DFT results

| compound | space group | theory | result |
|---|---|---|---|
| SrZn6Ga2 | P4/mmm | DFT-r2SCAN | Sr 4d PDOS at EF (states/eV/Sr atom) 0.37; Zn 3d PDOS at EF (states/eV/Zn atom) 0.007; Ga 4s PDOS at EF (states/eV/Ga atom) 0.059; Ga 4p PDOS at EF (states/eV/Ga atom) 0.34 |
| SrCaZnSbAs | Cmc21 | DFT-HSE06 | calculated minimum direct band gap 1.02 eV; calculated fundamental gap including spin–orbit effects 0.87 eV; calculated spin-orbit-corrected direct band-gap energy 0.92 eV |
| RbCa2IO6 | Pnnm | DFT-HSE06 | calculated minimum direct band gap 4.69 eV; calculated fundamental gap including spin–orbit effects 4.70 eV; calculated spin-orbit-corrected direct band-gap energy 4.70 eV |
| La2Pt3AuAl4 | P-4m2 | DFT-r2SCAN | real permittivity ε′ at 633 nm -8.3; imaginary part of the relative permittivity at 633 nm 13 |
| CaYB12 | P4/mmm | DFT-r2SCAN | ρλ product along the least favorable axis 40.2 ×10⁻¹⁶ Ω m² |
| Li2Ti2Ir2GaSi | P-4m2 | DFT-r2SCAN | Ti 3d PDOS at EF (states/eV/Ti atom) 2.04; Ir 5d PDOS at EF (states/eV/Ir atom) 0.54; Ga 4s PDOS at EF (states/eV/Ga atom) 0.016; Ga 4p PDOS at EF (states/eV/Ga atom) 1.07; Si 3p PDOS at EF (states/eV/Si atom) 0.61 |
| bandylite (Cu[B(OH)4]Cl) | - | r2SCAN+U | maximum integrated spin magnetization within an atomic sphere 0.77 μB |
| Fe2Ga | Pnma | DFT-r2SCAN | Fe 3d PDOS at EF (states/eV/Fe atom) 0.43; Ga 4s PDOS at EF (states/eV/Ga atom) 0.035; Ga 4p PDOS at EF (states/eV/Ga atom) 0.23 |
| CsAs2S4 | P-1 | r2SCAN+rVV10 | hole mass mh at 5 degrees from [10−1] 1.3 m_e; effective mass of holes at 10° to the ac-plane normal 1.6 m_e; hole mass mh at 22 degrees from [101] 5.0 m_e |
| Y6AsTe3Se2 | C2/m | r2SCAN+rVV10 | real permittivity ε′ at 633 nm -2.2; imaginary part of the relative permittivity at 633 nm 6.0 |
| ZnAl2Se4 | Pm | r2SCAN+rVV10 | average Bader volume of Zn 14.4 Å³; average Bader volume of Al 6.4 Å³; average Bader volume of Se 35.0 Å³ |
| Ta4Ru5In | P4/mmm | DFT-r2SCAN | net spin moment with SOC 1.54 μB per formula unit |